Rh(C2H4)2(acac) adsorbed on Rh(111) precovered with 10.2 H per nm², 1.57 nm² cell, acac: acetylacetonate by rev-vdW-DF2 → longest C-O bond length in the adsorbate 1.39 angstrom